sX-LDA gives Mo3WTi2C6 in No. 164 a mean density of states in a window of roughly ±0.4 eV centred on E_F of 0.394 states/eV per atom.
DFT-HSE06 predicts that SrRuO3 (monostrontium ruthenate) in No. 11 has a formation energy from the elements of -1.75 eV/atom.
DFT (LDA) gives MgIrRuMnC in No. 47 (remark: not the ground state) a mean density of states in a window of roughly ±0.2 eV centred on E_F of 0.673 states/eV per atom, a DOS spin polarization near E_F of -31.08 % and a largest on-site spin moment of 1.874 Bohr magnetons.
DFT-r2SCAN predicts that VCrPt6 in No. 123 has a net spin moment of 0.54 μB per atom.
mBEEF predicts that V2TiSi2C5 in No. 156 (-0.5% biaxial strain in the (0001) plane) has a total energy per atom referenced to zero strain of 0.793 meV/atom and an avg. in-plane stress (+ = tension) of -2.152 GPa.
DFT-r2SCAN gives Co8Ge in No. 139 a volume per atom of 11.1 Å3/atom.
DFT-HSE06 gives Hf4ZrN4 in No. 87 (-1% biaxial strain in the (001) plane) a computed band-gap energy of 0.00 eV.
mBJ predicts that LiSr2AuO4 in No. 123 has a computed band-gap energy of 2.70 eV.